At the r²SCAN level, Ge5NbSiTi2 (space group C2) shows a calculated energy gap of 0.00 eV. At the WC level, AlPt7 (space group Fm-3m) (at 6 GPa) (remark: doubtful) shows an average DOS within approximately ±0.2 eV of the Fermi level of 1.054 states/eV per atom. At the r²SCAN level, Ir10TaV (space group Imm2) shows a density of 20.68 g/cc, an average nearest-neighbor distance ⟨dNN⟩ of 2.681 Å, an a-axis length of 8.267 Å, a length of lattice vector b of 8.762 Å, a cell parameter along the c axis of 4.776 Å and an average distance from the Ta site to its 12 nearest neighbors of 2.755 Å. At the WC level, BaMgSr2Te4 (space group P2/m) shows a ΔHf of -1.54 eV/atom. At the HSE06 level, Ba2Cu2ZnO2S2 (space group I4/mmm) (on the lattice of Sr2Cu2ZnO2S2) shows a calculated min. direct gap of 2.623 eV. According to PBEsol, HfPbS3 (space group R3c) (ε_biax = -2.4% in the (0001) plane, all other strains zero) has a harmonic mean of the directional hole effective masses of 0.553 m_0 and an avg. in-plane stress (+ = tension) of -5.507 GPa. According to HSE06, B3CFeMn3 (space group Pm) (biaxially strained by +2.4% in the (001) plane) (remark: doubtful: it relaxed to a cell whose proportions differ from the given one's by over 8%) has a cell volume per atom of 9.3 Å³ per atom. At the MS-B86bl level, Mg4MnPd5 (space group P4/mmm) (remark: not the ground state; doubtful: it includes the strain energy of another functional's geometry) shows a ΔHf of -0.67 eV/atom.